Crystal, System, Theory, Remark, Shortest Al(adsorbate)-Au(surface) bond length [Å], Largest change in Al–Cl bond distance upon adsorption [Å]
AlCl3 adsorption complex on clean Au(111), "adsorbed as the whole molecule, 0.86 per square nanometre", r²SCAN+rVV10, the real surface's reconstruction is left out, 2.50, 0.073